## PoTeSe4 in C2
r2SCAN results
remark: doubtful: it includes the strain energy of another functional's geometry
formation enthalpy: -0.02 eV atom⁻¹

## NbRu4Ti3 in P4/mmm
HSE06 results
calculated electronic band gap: 0.00 eV

## Cu2In2Sn in P-3m1
PBEsol results
formation enthalpy: 0.07 eV atom⁻¹

## GeHfZn2 in P4/mmm
PBEsol results
ρ(300 K): 12.8 μΩ·cm

## Cu2GaAlSe4 in I-4, +5.4% shear strain between [110] and [001]
DD-r²SCANH results
calculated direct band gap: 1.729 eV

## ordered In0.5Ga0.25Al0.25P in Cm, -1.2% biaxial strain in the (100) plane
r2SCAN results
lowest ω_opt(Γ) (< 0 if imaginary): 63.68 cm⁻¹
ε∞ (isotropic average): 8.871
zero-frequency electronic refractive index (directional average): 2.978

## BrIK4O in I4mm
r2SCAN results
average electron effective mass: 0.39 mₑ

## Sc2In2AlN5 in R-3m
HSE06 results
lattice parameter a: 3.169 angstrom
c-axis length: 38.48 angstrom
volumetric mass density: 6.201 g cm⁻³
mean nearest-neighbour distance: 2.217 angstrom